Simulation summary

1. Mo(SO₄)₂ (P1̄): r²SCAN+U+rVV10 minimum sulfur–oxygen bond distance d_min 1.42 Å, minimum molybdenum–oxygen bond distance d_min 2.01 Å
2. Gd2Zn2SbAsO2 (P4mm): DFT-r2SCAN minimum gadolinium–oxygen bond distance d_min 2.29 Å, minimum zinc–arsenic bond distance d_min 2.56 Å, minimum zinc–antimony bond distance d_min 2.69 Å
3. K2Ca2US6 (C2/m): r²SCAN+rVV10 minimum uranium–sulfur bond distance d_min 2.56 Å, minimum calcium–sulfur bond distance d_min 2.81 Å, minimum potassium–sulfur bond distance d_min 3.16 Å
4. Ba₆Sr₂Cu₇CoO₂₄ (Pmm2): DFT-r2SCAN minimum cobalt–oxygen bond distance d_min 1.73 Å, minimum copper–oxygen bond distance d_min 1.81 Å, minimum strontium–oxygen bond distance d_min 2.59 Å, minimum barium–oxygen bond distance d_min 2.73 Å